## unsupported 10-cation-layer ZrO2 (112) slab cleaved from the tetragonal P42/nmc phase, pristine surface, indexed using lattice parameters 3.6, 3.6 and 5.2 Å
one-shot HSE06 on r2SCAN+rVV10 orbitals and geometries results
remark: not checked against measurements; it may have no barrier to the lower form; only metastable
surface energy σ (mean of both faces): 1.53 J m⁻²
energy with respect to the bulk monoclinic (P21/c) phase: 450.8 meV per cation

## lone Sn adatom on stepped Cu(111) at the B step (triangular microfacet)
transition-state theory on RPBE with r2SCAN+rVV10's prefactor results
remark: the same calculation in r2SCAN+rVV10 missed its lab check on barriers; the prefactor is assumed, and may be tenfold off; only a scale, as the barrier is under 3 kT
k_ex,down per path (T = 25 °C): 5.7e+10 s⁻¹
k_ex,down per path (T = 100 °C): 1e+11 s⁻¹
k_ex,down per path (T = 250 °C): 2.1e+11 s⁻¹
k_ex,down per path (T = 400 °C): 3e+11 s⁻¹

## bixbyite In2O3 [Ia-3], As on O's site, charge +3, As relaxed off the site, like an interstitial beside a vacancy, no free-carrier scattering, 1e20 defects/cm³
HSE06 (partly with r2SCAN force constants) + T-matrix and Boltzmann transport results
remark: the same calculation in r2SCAN missed its lab check on dopants that give free carriers; the defect's scattering is probably a little low
mean phonon-defect scattering rate at 0.5 THz (force-constant perturbation only): 0.33 ns⁻¹
mean phonon-defect scattering rate at 1 THz (force-constant perturbation only): 6.9 ns⁻¹
mean phonon-defect scattering rate at 1.5 THz (force-constant perturbation only): 83 ns⁻¹
mean phonon-defect scattering rate at 2 THz (force-constant perturbation only): 200 ns⁻¹
mean phonon-defect scattering rate at 3 THz (force-constant perturbation only): 180 ns⁻¹
mean phonon-defect scattering rate at 4 THz (force-constant perturbation only): 170 ns⁻¹

## a-SiO2 carrying 2.1 trimethylsilyloxy groups and 2.1 OH per square nanometre, surface O atom (bonded to H and Si, and to Mo of the adsorbate; donating an H bond to O; 3.0 Å below the adsorbate-free surface's top heavy atom) beside intact adsorbed MoF6, surface coverage 0.69 nm⁻²
HSE06 ΔSCF on r2SCAN+rVV10 geometries results
remark: its lab check passed, but had no case like this; one small patch, and a learned potential made the glass; the surface is metastable, as it has a lower form; at best metastable, as a reacted form is lower
O 1s BE (vs. E_vac of the adsorbate-free surface, one-point calibration to experiment): 538.51 eV
O 1s BE shift from the substrate signal: 0.96 eV

## adsorbate-free Rh (111) facet, N atom (in a molecule with no bond to the surface; bonded to 2 C and Si) of intact adsorbed SiH3(NiPr2), surface coverage 1.01 nm⁻²
RPBE ΔSCF on r2SCAN+rVV10 geometries results
remark: its lab check passed, but had no case like this; at best metastable, as a reacted form is lower; the hole is probably overscreened in this small cell
N 1s binding energy (referenced to the Fermi level, calibrated to one measured line): 397.92 eV

## reaction Co(iPr-dad)2(g) + 4 SiH3Cl(g) → CoSi2(s) + 2 CH3CCH(g) + 2 SiCl2(g) + 3 C2H4(g) + 4 HCN(g) + 10 H2(g), iPr-dad: 1,4-diisopropyl-1,4-diazabutadiene
rev-vdW-DF2 results
remark: this method missed its lab check, putting depositions too far uphill
electronic reaction energy ΔE_r: 14.38 eV
free energy of reaction, ΔG_r, at 200 °C and a partial pressure of 1 bar for each gas: 1.39 eV
free energy of reaction, ΔG_r, at 300 °C and a partial pressure of 1 bar for each gas: -0.91 eV
free energy of reaction, ΔG_r, at 400 °C and a partial pressure of 1 bar for each gas: -3.23 eV

## NH3* dissociation into NH2* + H* on the Ru(10-15) surface at an acac coverage of 1.8 nm⁻², 1.69 nm² cell, acac: acetylacetonate
harmonic transition-state theory on r2SCAN+rVV10//rev-vdW-DF2 results
remark: the same calculation in rev-vdW-DF2 missed its lab check on clean surfaces' barriers; any barrier to entering the layer is left out
log10 of the reactive sticking coefficient at 300 °C, neglecting site blocking by the layer: 0.0

## an N vacancy with added O near the interface of SiO2 on Si3N4, 1.1 Å into the amorphous SiO2 from interface 1
DFT (r2SCAN) results
remark: one site in one model; the defect moves or rebonds away from this site; its rebonding leaves an atom further out short of a bond; not checked against measurements
binding energy E_b referenced to an isolated O atom, positive for a bound state, with the defect charge unchanged at +1: 7.04 eV
binding energy E_b referenced to an isolated O atom, positive for a bound state, with the defect charge unchanged at 0: 6.63 eV
binding energy E_b referenced to an isolated O atom, positive for a bound state, with the defect charge unchanged at -1: 6.88 eV
E_bind of O (isolated-atom reference, positive = stable against loss of the atom), E_F at the amorphous Si3N4 VBM: 7.04 eV
E_b(O) at E_F = midgap of a-Si3N4 (vs. free O atom, E_b > 0 means bound): 6.63 eV
E_bind of O (isolated-atom reference, positive = stable against loss of the atom), E_F at the amorphous Si3N4 CBM: 6.88 eV

## HF dissociation (HF* → F* + H*) on NbSi2(10-12), Si terminated, at a F precoverage of 16.3 per nm², slab area 1.53 × 10⁻¹⁴ cm² per cell
r2SCAN+rVV10//rev-vdW-DF2 results
remark: the same calculation in rev-vdW-DF2 missed its lab check on clean surfaces' barriers; the surface itself rearranges; the layer has a lower arrangement that the search missed; the barrier may be too high, as the path starts above the reactants' lowest state; the layer rearranges into a higher form than its reference, and a lower one may exist; may include a further rebuilding of the surface
intrinsic activation energy of the surface step, from the adsorbed reactant: 1.28 eV

## amorphous phase of In-Ga-Zn-O with 10:1:1 cation stoichiometry, O atom (bonded to 4 In; 2.94 Å from the defect) at interstitial H (charge -1; as a hydroxyl; nearest metals Ga at 2.7 Å, Zn at 2.7 Å, In at 2.8 Å, In at 3.0 Å and In at 3.2 Å)
DFT (r2SCAN) results
remark: such values missed their lab check; a learned potential made the glass; it may ionize in a larger cell; metals trap two of the electrons, and in HSE06 such forms are almost never as stable as charge +1; includes a lasting rearrangement of the glass
¹⁷O NMR quadrupolar coupling parameter C_Q: 1.74 MHz
EFG asymmetry parameter η: 0.78

## reaction Ir(hfac)(CO)2* → Ir(CF3C(O)CC(CF3)O)(CO)2* + H* on Ir(211) precovered with 1.1 hfac per nm², 1.82 nm² cell, hfac: hexafluoroacetylacetonate
optB88-vdW//rev-vdW-DF2 results
remark: the same calculation in rev-vdW-DF2 missed its lab check on clean surfaces' barriers
intrinsic activation energy of the surface step, from the adsorbed reactant: 1.56 eV
apparent activation barrier, referenced to the gas-phase reactant: -2.43 eV
E_TS(covered) − E_TS(clean), both relative to the gas phase: 0.06 eV

## Cl on N's site beside Cl on N's site in free-standing monolayer h-BN
hybrid DFT (HSE06) results
remark: the conduction band edge is a weakly bound state; such values missed their lab check
(1+/0) charge transition level below the CBM: 5.75 eV